{"compound": "TiSiCSn", "space_group": "P3m1", "method": "SevenNet-l3i5 (machine-learned potential)", "maximum phonon frequency at Γ (simulation cell) [cm^-1]": 870.0}
{"compound": "Sb2S3", "space_group": "R-3m", "method": "rev-vdW-DF2", "remark": "doubtful: the gap is so narrow that the bands may be inverted", "hole effective mass (harmonic mean over directions) [m_e]": 0.311}
{"compound": "TiWTaC3", "space_group": "Pm", "system": "neutral vacancy on the Ti sublattice (site 1 of 2), 24-atom cell, chemical potentials of the pure elements", "method": "PBE", "defect formation energy [eV]": 4.74}
{"compound": "Si3CGe2", "space_group": "Cm", "system": "N substituting for C (site 1 of 2), 1 in 6", "method": "r2SCAN", "cell parameter a [Å]": 13.56, "b [Å]": 3.682, "c [Å]": 8.528, "mean distance between the dopant and its 4 nearest neighbours [Å]": 2.124, "ΔV/V (per-atom volumes) [%]": 0.746}
{"compound": "SrSn2Pb", "space_group": "P4/mmm", "method": "SCAN", "remark": "doubtful", "density of electronic states g(E) within roughly 0.4 eV on either side of the Fermi level [states/eV per atom]": 0.470}
{"compound": "GeS (germanium monosulfide)", "space_group": "R3m", "system": "neutral antisite Ge on the S sublattice, 32-atom supercell, Ge-rich conditions", "method": "AM05", "remark": "doubtful: it includes the strain energy of another functional's geometry", "defect formation energy [eV]": 1.15}
{"compound": "CoAg", "space_group": "P-6m2", "system": "(11-20)-oriented surface, t_film = 5.4 Å", "method": "PBE", "average nearest-neighbour interatomic distance [Å]": 2.459, "extent of the slab's atomic coordinates along the surface normal [Å]": 4.383, "separation of the closest pair of atoms [Å]": 2.241}
{"compound": "Ta3Nb2Si3C2", "space_group": "Imm2", "method": "optB88-vdW", "remark": "doubtful: the cell and its end members may not have kept one structure", "enthalpy of mixing ΔH_mix from the Immm end members Ta3Nb2C5 and Ta3Nb2Si5 [meV per atom]": 175.5}
{"compound": "TaVN2", "space_group": "Imm2", "system": "(100)-oriented surface, t_film = 8.5 Å", "method": "SevenNet-l3i5 (machine-learned potential)", "specific surface energy [J/m^2]": 2.52}
{"compound": "Ir2Pd3", "space_group": "Immm", "system": "(001)-oriented surface, t_film = 6.8 Å", "method": "PBE", "calculated band-gap energy [eV]": 0.00}
{"compound": "Cu3Sn", "space_group": "P63/mmc", "system": "(0001)-oriented surface, t_film = 6.4 Å", "method": "PBEsol", "specific surface energy [J/m^2]": 1.17}
{"compound": "TlBiSeTe", "space_group": "R3m", "system": "neutral Se vacancy, 28-atom cell, from the pure elements", "method": "LDA", "remark": "doubtful", "defect formation energy [eV]": 1.71}
{"compound": "NaYS2", "space_group": "R-3m", "method": "PBEsol", "average ε∞": 5.378, "directionally averaged long-wavelength refractive index": 2.319, "birefringence n∥ − n⊥ relative to the optic axis": -0.309}
{"compound": "lime (calcium oxide)", "system": "(110)-oriented surface, t_film = 13.7 Å", "method": "PBE", "CBM depth below vacuum [eV]": 1.43, "experiment": "CaO (Fm-3m): electron affinity 1 eV"}
{"compound": "Ti3GeO8", "space_group": "P3m1", "method": "PBEsol", "average volume per atom [Å^3/atom]": 23.4}
{"compound": "Ga2Al3As5", "space_group": "Imm2", "method": "SevenNet-l3i5 (machine-learned potential)", "average volume per atom [Å^3/atom]": 23.7}
{"compound": "ZrNb2Mo3C6", "space_group": "P2/m", "method": "WC", "remark": "doubtful: it includes the strain energy of another functional's geometry", "ΔEf [eV per atom]": -0.33}
{"compound": "HgZnS2", "space_group": "R3m", "system": "(11-20)-oriented surface, t_film = 7.9 Å", "method": "Stillinger-Weber (force field)", "specific surface energy [J/m^2]": 0.87}
{"compound": "LiRhB2", "space_group": "P-6m2", "system": "C replacing B, 1 in every 12 substituted", "method": "r2SCAN", "cell parameter a [Å]": 3.748, "c [Å]": 3.179, "mean distance between the dopant and its 2 nearest neighbours [Å]": 1.487, "ΔV/V (per-atom volumes) [%]": -0.275}
{"compound": "rock-salt hafnium nitride", "system": "Sc replacing Hf, 1 in every 16 substituted", "method": "MACE-MPA-0 (machine-learned potential)", "substitution energy E_sub [eV]": -0.72}
{"compound": "AlBNP", "space_group": "P-6m2", "method": "BLYP+D3", "calculated largest gap near EF [eV]": 0.237, "calculated E_gap (HOMO-LUMO) [eV]": 0.237}
{"compound": "Ga4Te3Se", "space_group": "P3m1", "system": "with +2.25% equibiaxial strain applied parallel to (0001)", "method": "HSE06", "calculated largest gap near EF [eV]": 0.446, "calculated E_gap (HOMO-LUMO) [eV]": 0.446}
{"compound": "Cu6Zn", "space_group": "C2/m", "system": "(100) surface, 15.4 Å film", "method": "PBEsol", "remark": "doubtful", "density of electronic states g(E) within roughly 0.2 eV on either side of the Fermi level [states/eV per atom]": 0.305}
{"compound": "YSc2In2N5", "space_group": "C2/m", "method": "HSEsol", "calculated band-gap energy [eV]": 2.47}
{"compound": "AlB2N3", "space_group": "Imm2", "system": "(100)-oriented surface, t_film = 6.8 Å", "method": "LAK", "remark": "doubtful: it includes the strain energy of another functional's geometry", "specific surface energy [J/m^2]": 1.81}
{"compound": "NbSiAs", "space_group": "P4/nmm", "system": "Ta replacing Nb, 1 in every 8 substituted", "method": "AM05", "remark": "doubtful: it includes the strain energy of another functional's geometry", "substitution energy E_sub [eV]": 0.28}
{"compound": "TiSnS4", "space_group": "Imma", "system": "(110) surface, 10.2 Å film", "method": "HSE06", "calculated minimum direct band gap [eV]": 1.694}
{"compound": "Cu2AlInF8", "space_group": "Immm", "method": "BLYP", "ΔEf [eV per atom]": -2.41}
{"compound": "LaNi2Si2", "space_group": "I4/mmm", "system": "(100)-oriented surface, t_film = 6.1 Å", "method": "PBEsol", "remark": "doubtful", "density of electronic states g(E) within roughly 0.2 eV on either side of the Fermi level [states/eV per atom]": 0.636}
{"compound": "Mg5Cd", "space_group": "C2/m", "system": "(010)-oriented surface, t_film = 9.5 Å", "method": "PBE", "specific surface energy [J/m^2]": 0.73}
{"compound": "rock-salt zinc oxide", "space_group": "Fm-3m", "system": "(110)-oriented surface, t_film = 9.0 Å", "method": "PBEsol", "WF [eV]": 5.19, "experiment": "ZnO (P63mc): work function 4.45 eV (bulk, approximate)"}
{"compound": "In2GaAl3N6", "space_group": "Cm", "method": "PBE", "remark": "doubtful: it includes the strain energy of another functional's geometry", "ΔEf [eV per atom]": -0.66}